DFT results

Crystal & Space group & Method & Remark & Formation energy from the elements [eV/atom] \\
\hline
Tl7InS4 & P3m1 & MS2 & doubtful: it includes the strain energy of another functional's geometry & -0.26 \\